Simulation summary

With vdW-DF3-opt1, we obtain for BSCl (No. 11) an average volume per atom of 18.2 Å³/atom.